First-principles data

## surface step HCl* + O* → OH* + Cl* over Al-terminated Al3Ti(110)
r²SCAN+rVV10//rev-vdW-DF2 results
remark: not checked against measurements
reaction energy E_rxn, non-interacting separate adsorbates: -0.71 eV

## surface reaction CHCC_ads → CH_ads + C2_ads at the Al/Rh-terminated (110) surface of RhAl
rev-vdW-DF2 results
remark: not checked against measurements
reaction energy E_rxn, non-interacting separate adsorbates: 0.23 eV

## clean Ru(0001) surface, reaction RuO4 → RuO4* (between the inhibitors) at a full inhibitor layer of CF3COOH (bound by CF3COOH → C2O2F3* + ½ H2; 6.3 per nm²), less one molecule per cell,, 1.57 nm² cell
r²SCAN+rVV10 results
remark: not checked against measurements; the inhibitors move aside, over an unknown barrier
reaction energy with the products still adsorbed, referenced to the separated reactants: -4.55 eV

## TiSi2(131) surface step CH3CH2CH2(ad) → CH3CH2CH(ad) + H(ad) (Strukturbericht C54, Si/Ti-terminated, cell edges a < b < c)
optB88-vdW//rev-vdW-DF2 results
remark: not checked against measurements
reaction energy E_rxn, non-interacting separate adsorbates: -0.03 eV

## clean TiN (100) facet, reaction Si2Cl6 → Si(SiCl3)Cl2* + Cl*, 1.16 nm² cell
rev-vdW-DF2//r²SCAN+rVV10 results
remark: not checked against measurements; the product is barely a minimum
reaction energy with the products still adsorbed, referenced to the separated reactants: -2.58 eV

## the reaction Co(CH2CHCH2)* → Co* + CH2CHCH2* on Co/Si-terminated CoSi(100) precovered with 8.5 SiCl per nm², 1.17 nm² cell
r²SCAN+rVV10//rev-vdW-DF2 results
remark: this method puts whole depositions too far uphill; the layer rearranges into a higher form than its reference, and a lower one may exist; the energy of spin polarization is rev-vdW-DF2's; the program warned about an electronic state; an adsorbed state may be short-lived; the search may have missed a lower arrangement of the layer; the slab's lower magnetic state isn't used
reaction energy E_rxn, non-interacting separate adsorbates: 0.07 eV

## bond cleavage in CH2C(CH)CH2* yielding CH2C(C)CH2* and H* on the Mo/N-terminated (001) facet of β-phase Mo2N
optB88-vdW//rev-vdW-DF2 results
remark: not checked against measurements; the program warned about an electronic state
reaction energy E_rxn, non-interacting separate adsorbates: -0.09 eV

## the reaction SiCl(CH3)3* → Si(CH3)3* + Cl* on W(110)
rev-vdW-DF2 results
remark: not checked against measurements
reaction energy E_rxn, non-interacting separate adsorbates: -1.52 eV

## otherwise clean (11-20)-oriented GaN surface, reaction CH3* → CH2* + H* (decomposition of an adsorbed fragment; the group's H moves to a surface N atom that is three or more bonds from its site, and its C atom bonds to a surface Ga atom that is two bonds from its site) at two bonded surface atoms (Ga-CH3 and N-H), 1.14 nm² cell
rev-vdW-DF2//r²SCAN+rVV10 results
remark: not checked against measurements
energy of reaction: 1.50 eV
energy of reaction to the product, lowest-energy site found: 0.33 eV

## a-SiCN:H with 39 at.% H (modeled as Si36N22C28H54), reaction Si-N + HBr → Si-Br + H-N of one molecule with one Si-N bond, at one 1.76 Å bond picked for a low transition state, with the attacked Si bonded to 1 H, 1 N and 2 C, and the leaving N to 3 Si at angles of 112° and 128° to the bond
rev-vdW-DF2 on r²SCAN+rVV10 geometries results
remark: the same calculation in r2SCAN+rVV10 missed its lab check on reaction energies; the glass is a bond-switching model
overall reaction energy from the free gas molecule and guest-free glass to the product (negative if downhill): -0.02 eV

## the reaction TaCp(CO)4* → Ta(cyclo[CCHCHCHCH])(CO)4* + H* on Al-terminated Al3Ta(110)
optB88-vdW//rev-vdW-DF2 results
remark: this method puts whole depositions too far uphill
reaction energy E_rxn, non-interacting separate adsorbates: -0.28 eV

## reaction Hf(HN(CH3)2)(N(CH3)2)(NH)* → Hf(N(CH3)2)(NH)* + HN(CH3)2* on Hf/N-terminated HfN(100)
RPBE//rev-vdW-DF2 results
remark: this method puts whole depositions too far uphill; the program warned about an electronic state
reaction energy E_rxn, non-interacting separate adsorbates: 0.16 eV

## H-capped silicon (100)-(2×1) surface, one H on each atom of the dimers, reaction Si-H* + Hf(MeCp)2Me(OMe) → Si-Hf(MeCp)2Me* + MeOH (Hf(MeCp)2Me(OMe) = methoxo(methyl)bis(methylcyclopentadienyl)hafnium), 1.18 nm² cell
HSE06-D3(BJ)//r²SCAN+rVV10 results
remark: not checked against measurements
reaction energy with the products still adsorbed, referenced to the separated reactants: 0.31 eV
reaction energy from the separated reactants to the separated products: 0.42 eV
E_des of the gaseous product: 0.12 eV

## decomposition of chemisorbed or physisorbed AlCl2F to surface-bound AlClF and Cl on Al/Ir-terminated IrAl(110)
RPBE//rev-vdW-DF2 results
remark: this method puts whole depositions too far uphill
reaction energy E_rxn, non-interacting separate adsorbates: 0.06 eV

## amorphous WO3 slab with a surface OH density of 4.1 per nm², modeling the native oxide on tungsten, reaction RuCpEt(CO)2 → Ru(C5H5)(CO)2* + Et* (RuCpEt(CO)2 = dicarbonyl(cyclopentadienyl)(ethyl)ruthenium), 1.46 nm² cell
optB88-vdW//r²SCAN+rVV10 results
remark: not checked against measurements; one patch of a glass that a learned potential made
reaction energy with the products still adsorbed, referenced to the separated reactants: -0.13 eV

## *Al(CH3CH(CH2)CH3)2(Me-amd) → *Al(CH3CH(CH2)CH3)2 + *Me-amd over CoAl(110) (Al/Co-terminated), Me-amd: N,N'-dimethylacetamidinate
r²SCAN+rVV10//rev-vdW-DF2 results
remark: this method puts whole depositions too far uphill; the program warned about an electronic state; the slab's lower magnetic state isn't used
reaction energy E_rxn, non-interacting separate adsorbates: -0.45 eV

## decomposition of adsorbed CCCC to adsorbed CCC and adsorbed atomic carbon on Al/Ni-terminated NiAl(110)
RPBE//rev-vdW-DF2 results
remark: not checked against measurements
reaction energy E_rxn, non-interacting separate adsorbates: 0.17 eV

## elementary step SiClF2* → SiF2* + Cl* on the Si-terminated (011) surface of MnP-type RhSi (axes b < a < c)
optB88-vdW//rev-vdW-DF2 results
remark: not checked against measurements
reaction energy E_rxn, non-interacting separate adsorbates: -0.46 eV

## amorphous SiO2 with 4.1 OH per nm², reaction [C4H9O3P]H* + Hf(NMe2)4 → [C4H9O3P]Hf(NMe2)3* + HNMe2 (Hf(NMe2)4 = tetrakis(dimethylamido)hafnium) at a full inhibitor layer of butylphosphonic acid (bound by BuPO3H2 + OH* → PC4H10O3* + H2O; 3.4 per nm²), 1.45 nm² cell
HSE06-D3(BJ)//r²SCAN+rVV10 results
remark: not checked against measurements; a chelated product may be lower; one patch of a glass that a learned potential made; the slab has a lower form
reaction energy with the products still adsorbed, referenced to the separated reactants: -2.35 eV
reaction energy from the separated reactants to the separated products: -1.85 eV

## (111) surface of aluminum carrying 0.9 Br per nm² on the terrace, etch step *AlBr + *Br → AlBr2(g) (the Al is an adatom, and takes Br from the terrace), 1.10 nm² cell
r²SCAN+rVV10 results
remark: not checked against measurements; the open-shell product is less sure
E_rxn to the isolated products: 1.98 eV
desorption energy of the volatile product: 2.29 eV

## otherwise H-terminated Si(001)-(2×1) with a top layer of Ge, reaction SnH2* → Sn* + H2(g) (elimination from an adsorbed fragment; the group's H leaves with one of its own H atoms) bridging neighbouring atoms of two dimers in one row (Ge and Ge), 2.36 nm² cell
r²SCAN+rVV10 results
remark: not checked against measurements
reaction energy ΔEr to the isolated products: 0.51 eV
E_rxn, adsorbed final state, no desorption: 0.44 eV
desorption energy of the gas-phase product: 0.07 eV

## reaction CN* → C* + N* on N-terminated ε-TaN(10-11)
optB88-vdW//rev-vdW-DF2 results
remark: not checked against measurements
reaction energy E_rxn, non-interacting separate adsorbates: 0.08 eV

## surface reaction Rh(CH3)(CO)2(ads) + H(ads) → Rh(CO)2(ads) + CH4(ads) on Rh(111)
optB88-vdW//rev-vdW-DF2 results
remark: this method puts whole depositions too far uphill
reaction energy E_rxn, non-interacting separate adsorbates: -0.15 eV

## surface reaction C2H5(ads) + O(ads) → CH3CH(ads) + OH(ads) on Pt(111)
optB88-vdW//rev-vdW-DF2 results
remark: not checked against measurements
reaction energy E_rxn, non-interacting separate adsorbates: 0.09 eV